DFT results

With harmonic transition-state theory on r2SCAN+rVV10//rev-vdW-DF2, we obtain for the conversion of AlF* + H* to Al* + HF* over RuAl(100) with Al termination (remark: the same calculation in rev-vdW-DF2 missed its lab check on barriers; a lower path, on which other bonds change too, may exist) a 300 °C reverse rate constant per site at unit coverages, log10(k/s⁻¹) of 8.3.
With harmonic transition-state theory on r2SCAN+rVV10//rev-vdW-DF2, we obtain for Ti(N(CH3)2)3* → Ti(N(CH3)2)2* + N(CH3)2* on the Al-terminated Al3Ti(110) surface (remark: the same calculation in rev-vdW-DF2 missed its lab check on barriers; may include the slab's own magnetism; the program warned about an electronic state) a 300 °C reverse rate constant per site at unit coverages, log10(k/s⁻¹) of 0.8.